Computed values

W₅Mo₄ (I4/mmm), -3% biaxial strain in the (100) plane
functional: HISS
N(E) within ~0.2 eV of E_F: 0.329 states/eV per atom
energy difference ΔE with respect to the unstrained lattice: 62.75 meV atom⁻¹
avg. in-plane stress (+ = tension): -21.95 GPa